## InTe2Se [P21/m], neutral vacancy on the In sublattice, under indium-rich conditions
r2SCAN+rVV10 results
formation energy: 1.44 eV

## Cd4Se3S [Pmn21], neutral vacancy on the Se sublattice, under selenium-rich conditions
r2SCAN+rVV10 results
formation energy: 2.92 eV

## Rb2Bi4Se7 [P21/m], neutral vacancy on the Se sublattice, under selenium-rich conditions
r2SCAN results
formation energy: 1.87 eV

## K2Cd2O3 [P21/c], neutral vacancy on the Cd sublattice, under cadmium-rich conditions
r2SCAN results
formation energy: 4.24 eV

## MnPdAs [P-62m], neutral vacancy on the Mn sublattice, under manganese-rich conditions
r2SCAN results
formation energy: 0.44 eV

## Er2FeIr3 [P63/mmc], neutral vacancy on the Fe sublattice, under iron-rich conditions
r2SCAN results
formation energy: 2.10 eV

## CoRh2O4 (cobalt rhodite) [Fd-3m], neutral vacancy on the O sublattice, under oxygen-rich conditions
r2SCAN results
formation energy: 3.37 eV

## InTi5N4 [P63/mmc], neutral In vacancy, In-rich
r2SCAN results
formation energy: 1.55 eV

## Al11O15N [P1], neutral vacancy on the O sublattice, under oxygen-rich conditions
r2SCAN results
formation energy: 6.94 eV

## Na2BaMnV2O8 [P-3], neutral vacancy on the O sublattice, under oxygen-rich conditions
r2SCAN+U results
formation energy: 5.22 eV

## ScInS3 [I41/amd], neutral vacancy on the In sublattice, under indium-rich conditions
r2SCAN+rVV10 results
formation energy: 4.28 eV

## BaZnSnS4 [Fdd2], neutral vacancy on the Zn sublattice, under zinc-rich conditions
r2SCAN results
formation energy: 3.91 eV

## Cu4Te5Se [Pmmn], neutral Cu vacancy, Cu-rich
r2SCAN results
formation energy: 0.52 eV

## SrGa2As2 [P2/m], neutral vacancy on the Ga sublattice, under gallium-rich conditions
r2SCAN+rVV10 results
formation energy: 2.15 eV

## Ag3Hg2In3Te8 [P-4], neutral vacancy on the Te sublattice, under tellurium-rich conditions
r2SCAN+rVV10 results
formation energy: 1.65 eV

## rutile titanium dioxide [P42/mnm], neutral vacancy on the O sublattice, under oxygen-rich conditions
r2SCAN results
formation energy: 5.04 eV